Simulation summary

- the third transition state in the aqueous cleavage of the B-O bond of B(OH)2-OSi(OH)3 (a cluster model of borosilicate glass) by acid hydrolysis with H3O⁺, 2 further explicit waters, etchant at 1 mol/L, associative path; at this point: B-O breaks and H transfer: B3LYP-D4/C-PCM B-O bond distance (bond to the leaving group) 1.702 Å, imaginary frequency magnitude 366 1/cm